DFT results

## (210)-oriented ordered Hf1.5Zr1.5O5Se surface [Pc]
DFT (r2SCAN) results
specific surface energy: 1.32 J/m²

## O4RbScSn [Pm]
DFT (r2SCAN) results
calculated density: 4.44 g/cm^3
E_hull (compound itself excluded from the hull): 39 meV atom⁻¹

## Mg2O3Zn [I4/mmm]
DFT (r2SCAN) results
calculated density: 4.76 g/cm^3
E_hull (compound itself excluded from the hull): 32 meV atom⁻¹
atomization energy per atom: 4.73 eV atom⁻¹

## chalcopyrite-type CuN2P
hybrid DFT (HSE06) results
calculated E_g^dir: 3.64 eV